Q: What does RPA@r2SCAN give for CdMgB4 (space group No. 47)?
A: The energy of mixing from MgB2 and CdB2 in the P6/mmm structure is 14.69 meV/atom.